HSE06 hybrid DFT predicts that Bi₂ThCs₂ (space group No. 72) has a calculated energy gap of 1.07 eV.